Computed values

Task: estimate the RPBE on r2SCAN geometries result for W diffusing by the vacancy mechanism in Ni2Al3 (P-3m1) (on Al's site, paired with a vacancy of Al) (remark: the same calculation in r2SCAN missed its lab check).
Answer: activation energy for diffusion with a frozen-in vacancy concentration 0.90 eV

Task: estimate the r²SCAN result for Mn diffusing by the vacancy mechanism in MoC (P-6m2) (on C's site, paired with a vacancy of C) (remark: this method missed its lab check).
Answer: activation energy for diffusion with a frozen-in vacancy concentration 2.39 eV

Task: estimate the optB86b-vdW on r2SCAN geometries result for Y diffusing by the vacancy mechanism in CoSi2 (Fm-3m) (on Co's site, paired with a vacancy of Co) (remark: the same calculation in r2SCAN missed its lab check).
Answer: activation energy for diffusion with a frozen-in vacancy concentration 1.02 eV

Task: estimate the optB86b-vdW on r2SCAN geometries result for Au migration by the vacancy mechanism in Ti2CN (I41/amd) (an ordered alloy, on Ti's site, paired with a vacancy of Ti) (remark: the same calculation in r2SCAN missed its lab check).
Answer: activation energy for diffusion with a frozen-in vacancy concentration 2.39 eV